Pd8N (Fm-3m, #225); DFT (r2SCAN); density 11.23 g/cc; energy of cohesion 4.04 eV atom⁻¹; electronic DOS g(E_F) 0.968 per eV per atom